Simulation summary

Within PET-OMat-S (machine-learned potential), Cu4Co3 [Imm2] is found to have a formation energy of 0.12 eV atom⁻¹.
GeSbSe [C2/m] was studied in vdW-DF3-opt1 (remark: doubtful: it includes the strain energy of another functional's geometry), where its formation energy equals -0.04 eV atom⁻¹.
Sn2PbK2Se4 [C2/m] was studied in MACE-MPA-0+D3(BJ) (machine-learned potential), where its formation energy equals -0.77 eV atom⁻¹.
BiSbSeTe2 [P2/m] was studied in r2SCAN+D3(BJ), where its formation energy equals -0.27 eV atom⁻¹.
Within r2SCAN+rVV10, SbAs3Se6 [Pmc2_1] (remark: doubtful: it includes the strain energy of another functional's geometry) is found to have a formation energy of -0.14 eV atom⁻¹.
Al7P4As3 [R3] was studied in GGA-PBEsol, where its formation energy equals -0.51 eV atom⁻¹.
Sn4PbSTe4 [I4/mmm] was studied in LAK, where its formation energy equals -0.25 eV atom⁻¹.
Within MACE-MPA-0 (machine-learned potential), IrSrO3 [P6_3mc] is found to have a formation energy of -1.70 eV atom⁻¹.
Within GGA-PBEsol, Cr2Rh3Zn [P4/mmm] is found to have a formation energy of -0.07 eV atom⁻¹.
Within DFT-LDA, Zn4Pt2Ba [P4_2/mnm] (remark: doubtful: it includes the strain energy of another functional's geometry) is found to have a formation energy of -0.49 eV atom⁻¹.
Within r2SCAN+SOC, TiHf5N5 [C2/m] (remark: doubtful: it includes the strain energy of another functional's geometry) is found to have a formation energy of -1.72 eV atom⁻¹.
GeCr2VSeS5 [P1] was studied in BEEF-vdW (remark: doubtful: it includes the strain energy of another functional's geometry), where its formation energy equals -0.58 eV atom⁻¹.